GGA-PBEsol gives VSiC2 (P6_3mc) (fixed ZrSiC2 cell) a net magnetization of 0.24 μB/atom.
PET-OMAD-S (machine-learned potential) gives TaNbN2 (Pm) (+2% biaxial strain in the (001) plane) an E(ε) − E(0) of 17.20 meV per atom and a mean in-plane stress (negative in compression) of 12.69 GPa.
PBE+D3(BJ) gives cristobalite-type BPO4 (+1% [100] uniaxial strain) an E(ε) − E(0) of 0.116 meV per atom and an applied uniaxial stress (σ > 0 for tension) of 1.112 GPa.
GGA-PBE gives the lanthanum ruthenium germanide LaRu2Ge2 (I4/mmm) a density of 8.472 g/cm^3, a mean nearest-neighbor separation of 2.634 Å, an a-axis lattice constant of 4.326 Å, a unit-cell parameter c of 10.19 Å and an average nearest-neighbor distance at the 4-coordinate Ge site of 2.457 Å. When it is measured, a = 4.288, c = 10.133 Å (CeAl2Ga2 type).